Simulation summary

When a Ga atom (bonded to 4 O at 1.82 to 1.88 Å) in In-Ga-Zn oxide (amorphous, 3:2:1 metal atomic ratio) (quenched structure 8, no defects) is calculated with LAK on r2SCAN geometries (remark: such values missed their lab check; a learned potential made the glass; the sign means little, as η is near 1), the C_Q(⁷¹Ga) is 14.7 MHz.

When a Ga atom (bonded to 4 O; to 5 O without the defect; 2.28 Å from the defect) at an O vacancy (charge +2; the missing O was bonded to 3 Ga; nearest metals Ga at 2.3 Å, Ga at 2.3 Å, Ga at 2.5 Å, Ga at 3.1 Å and Ga at 3.1 Å) in Ga<sub>2</sub>O<sub>3</sub> in the amorphous phase is calculated with r2SCAN (remark: such values missed their lab check; a learned potential made the glass), the C_Q(⁷¹Ga) is -16.5 MHz and the EFG asymmetry parameter η is 0.86.